| Formula | Symmetry | Case | Theory | Remark | Result |
|---|---|---|---|---|---|
| alpha-Al2O3 | - | Mn(Al), charge +1, spin 3/2, about C3 symmetry, nucleus: Al with 6 O at 1.84 to 1.99 Å, 2.82 Å from the atom with the most spin, mean of 3 alike | HSE06 hybrid DFT | - | e²qQ/h of ²⁷Al -2.08 MHz; ηQ 0.80; N↑ − N↓ in the atom's Voronoi cell 0.002 electrons; spin-up minus spin-down s occupation in the atom's PAW sphere 0.001 electrons; p-projected spin magnetization within the atom's PAW sphere 0.001 electrons |
| the aqueous cleavage of the Si-O bond of Si(OH)2-O in the ring Si(OH)2O(SiH2O)4 (a cluster model of SiO2) by HF2⁻ | - | 3 further explicit waters, etchant at 1 mol/L, associative path | ωB97M-V/C-PCM//B3LYP-D4 | this method missed its lab check; no saddle was found, so a constrained structure stands in for it | Gibbs free energy ΔG at 25 °C of the second transition state, in which the Si–O bond breaks and H is transferred, referenced to infinitely separated reactants 42.8 kJ mol⁻¹ |
| bare anatase TiO2(101) | - | reaction SiH2Cl2 → SiH2Cl* + Cl* (dissociative adsorption), 1.16 nm² cell | HSE06-D3(BJ)//r2SCAN+rVV10 | r2SCAN+rVV10 missed its lab check on barriers; other bonds change too | intrinsic activation energy (adsorbed state to transition state) 0.26 eV; transition state energy ETS referenced to the non-interacting reactants -0.59 eV; reverse reaction barrier, measured from an intermediate 1.10 eV; effective barrier (largest climb from any state to a later one along the reaction path) 0.26 eV |
| monoclinic HfO2 | P21/c | Mg on Hf's site next to Ta on Hf's site, charge -2, spin 1/2, about C1 symmetry, nucleus: Mg with 6 O at 2.04 to 2.26 Å, part of the defect, 3.15 Å from the atom with the most spin | PBEsol on HSE06 geometries | - | ²⁵Mg quadrupolar coupling constant CQ 3.06 MHz; N↑ − N↓ in the atom's Voronoi cell 0.001 electrons |
| HfZrO4 | Pc | Sr on Hf's site next to Sr on Hf's site, polar orthorhombic phase, Hf and Zr in alternate (001) planes, charge -1, spin 1/2, about C1 symmetry, nucleus: O with 1 O at 2.06 Å, 2 Hf at 2.16 to 2.28 Å and 2 Zr at 2.16 to 2.38 Å, 2.06 Å from the atom with the most spin | HSE06 hybrid DFT | this charge is never the stable one | p-projected spin magnetization within the atom's PAW sphere 0.317 electrons |
| H3PO4 attack on a Si(OSiH3)F2-OSiH3 cluster representing SiO2 with Si–O bond rupture in aqueous medium | - | no added explicit water, 1 mol L⁻¹ etchant, alternative associative mechanism to the lowest-lying path found | LC-ωPBE-D3(BJ)/SMD//B3LYP-D4 | this method missed its lab check | overall free-energy barrier ΔG‡ (25 °C, largest climb from the reactants or any earlier minimum) 64.7 kJ mol⁻¹ |
| metal-insulator-metal stack (monoclinic HfO2(001), Ti3AlC(001) electrodes) | - | added Cl atom (bonded to 5 Ti at 2.31 to 2.40 Å; 0.8 Å into the electrode from the electrode's outer plane) at Cl on C's site (0.8 Å into the electrode from the electrode's outer plane) in a stack | LAK ΔSCF on r2SCAN geometries | atoms' shifts narrowly missed their lab check; one small model of the interface; includes a wider rearrangement of the stack; the stack's own moments are left out | Cl 2p3/2 XPS peak position in binding energy (EF = 0, calibrated to one measured peak) 200.76 eV |
| HfC | Fm-3m | Sn interstitial migration | r2SCAN meta-GGA | - | net Bader charge of the Sn atom in the transition state 0.77 e; Sn magnetic moment at the saddle point 0 μ_B; transition-state relaxation volume 31.1 Å³; nearest tin-carbon distance at the transition state 1.98 angstrom; nearest tin-hafnium distance at the transition state 2.36 angstrom |